Calculated properties

PBE0 gives Rb2PbCl6 (Fm-3m, No. 225) a calculated widest gap near the Fermi level of 3.493 eV and a calculated gap between filled and empty levels of 3.191 eV.
DFT-r2SCAN gives the (10-10) surface of hexagonal ReB2 (P63/mmc) (5.0 Å film) a work function of 4.6 eV.
PET-OMat-S (machine-learned potential) predicts that ordered In0.75Ga0.25Sb (P-43m, No. 215) has a volume of 35 Å³ per atom.
SevenNet-0 (machine-learned potential) gives Fe2PtNi9 (P-3m1, No. 164) a shear modulus (Hill average) of 59.65 GPa, a Young's modulus (Hill average) of 163.4 GPa, an elastic constant C11 of 314.3 GPa, an elastic constant C12 of 172.1 GPa, an elastic constant C13 of 148.5 GPa and an elastic constant C33 of 317.2 GPa.
DFT-PBE predicts that a neutral In-on-Sb antisite defect in ordered InAs0.5Sb0.5 (P-4m2, No. 115) (relative to the pure elements, supercell of 32 atoms) (remark: doubtful) has a formation energy of 1.2 eV.
PBE+D3 predicts that ordered Na0.5Li0.5Se0.25S0.75 (P3m1, No. 156) has a formation energy of -1.0 eV per atom.
PET-OMat-S (machine-learned potential) predicts that PtNiGeSi (Pmn21) has a lowest optical phonon at the zone centre (negative if imaginary) of 67.60 cm⁻¹.
DFT-PBEsol predicts that BaSr3Si4N8 (Cm) has a volume of 14 Å³ per atom.
DFT-r2SCAN predicts that Hf6Al2CN (C2/m, No. 12) has a density of states within about 0.4 eV of the Fermi level of 0.478 states/eV per atom, a highest zone-centre vibration of the computed cell of 599.8 cm⁻¹ and an energy of mixing from Hf3AlN and Hf3AlC in the Cmcm structure of -0.245 meV/atom.
PBE+D4 predicts that the (111) surface of fluorite-type SrCl2 (Fm-3m) (8.0 Å film) has an ionization energy of 7.2 eV.
PET-OMat-S (machine-learned potential) gives ordered Cd0.25Hg0.25Zn0.5S (P3m1, No. 156) a shear modulus (Hill average) of 22.49 GPa, a Young's modulus (Hill average) of 59.75 GPa, an elastic constant C11 of 84.81 GPa, an elastic constant C12 of 42.94 GPa, an elastic constant C13 of 39.45 GPa and an elastic constant C33 of 112.2 GPa.
HSE06@PBE gives ordered W0.5Mo0.5Se0.5TeS0.5 (P3m1, No. 156) a calculated band gap of 0.9 eV.
r²SCAN+rVV10 gives Mg2Hg (Pnma) a density of states within about 0.4 eV of the Fermi level of 0.298 states/eV per atom.
DFT-r2SCAN predicts that a 2D sheet of alpha-PtO2 (P-3m1, No. 164) (4L) has an ionization energy of 7.3 eV.
DFT-PBEsol predicts that TiNbO4 (Imm2) has a formation energy of -2.8 eV per atom.
DFT-r2SCAN predicts that CoIr2Si6 (Immm, No. 71) has a density of 7.925 g/cm³, a mean distance to the nearest neighbour of 2.336 Å, a lattice constant a of 3.856 Å, a lattice constant b of 5.755 Å, a lattice constant c of 11.55 Å and a mean distance from Ir to its 8 nearest neighbours of 2.457 Å.